First-principles data

Crystal  Space group  System  Theory  Remark  Result  experimental value
hexagonal NpBr3  P63/m, hexagonal  -  LDA+U  -  theoretical VBM–CBM gap 2.71 eV  -
monoclinic Y2HfZrN4  P2/m, monoclinic  Zr_Hf^×, 32-atom supercell, referenced to the pure elements  SevenNet-l3i5 (machine-learned potential)  -  ΔE_f 0.21 eV  -
trigonal MoZnInF6  P312, trigonal  Cu_i^×, 27-atom supercell, referenced to the pure elements  OFR2  doubtful: it includes the strain energy of another functional's geometry  ΔE_f 2.94 eV  -
tetragonal SrAu2Al2  P4/nmm, tetragonal  -  DFT (r2SCAN)  -  lattice parameter a 4.474 Å; lattice constant c 10.60 Å  -
Li3BaTa4O12  Im-3  neutral Li vacancy, 40-atom cell  HSEsol  doubtful: the average over energy may be far from the value at the Fermi level itself, and can even change the other way  mean density of states in a window of roughly ±0.4 eV centred on E_F 0.096 states/eV per atom  -
monoclinic InAl5Sb6  Pm, monoclinic  Ti_Al (site 3 of 5), substituted fraction x = 1/10  N12-SX  -  theoretical widest band gap in the vicinity of the Fermi level 1.178 eV; theoretical energy gap between occupied and unoccupied states 1.178 eV; M_tot per cell 1 μB; largest atomic spin magnetic moment 0.859 μB  -
3R-CuInO2  -  Mo_Cu, substituted fraction x = 1/7  GAM  -  substitution energy 2.18 eV  -
tetragonal ScPd4As2  P42/mnm, tetragonal  -  DFT (r2SCAN)  -  lattice parameter a 7.613 Å; lattice constant c 4.022 Å  -
tetragonal AgZnCdAlS4  I-4, tetragonal  -  DFT-LDA  -  enthalpy of mixing ΔH_mix from the I-42m end members AgZn2AlS4 and AgCd2AlS4 -2.175 meV atom⁻¹; reciprocal of the direction-averaged inverse hole effective mass 0.501 mₑ; G_VRH 22.85 GPa; Young's modulus E in the Hill approximation 62.49 GPa; highest phonon frequency at q = 0 for the cell used in the calculation 440.7 cm-1; isotropic Poisson ratio (VRH) 0.368  -
monoclinic In2AlPSb2  Cm, monoclinic  V_Sb^× (site 1 of 4), 36-atom supercell, referenced to the pure elements  hybrid DFT (HSE06)  doubtful: it includes the strain energy of another functional's geometry  ΔE_f 2.68 eV  -
Rh3Ni4  -  thin film exposing the (001) face, film thickness ~12 Å, {100}-oriented with respect to the parent cubic axes  DFT (PBEsol)  -  work function Φ 5.28 eV  -
orthorhombic NaMg2AlSe2S2  Fmm2, orthorhombic  -  hybrid DFT (HSE06)  -  theoretical VBM–CBM gap 3.86 eV  -
(100) tetragonal SnGe4C surface  I-4m2, tetragonal  film thickness: 7.6 Å, termination: H  DFT (r2SCAN)  -  mean density of states in a window of roughly ±0.2 eV centred on E_F 0.038 states/eV per atom; surface energy γ relative to the bulk crystal and gas-phase H2 -0.238 J m-2  -
tetragonal MgNiSi  P4/nmm, tetragonal  Cu_Ni, substituted fraction x = 1/8  DFT (PBEsol)  -  mean density of states in a window of roughly ±0.4 eV centred on E_F 0.478 states/eV per atom  -
(100) triclinic Ag4Al5 surface  P-1, triclinic  16.1 Å thick film  DFT (r2SCAN)  -  surface energy σ 1.00 J m-2  -
(100) orthorhombic PtAu surface  Cmmm, orthorhombic  9.7 Å thick film  vdW-DF3-opt1  -  theoretical VBM–CBM gap 0.00 eV  bulk Au0.5Pt0.5 (alloy): band gap = 0 eV (metallic, no gap)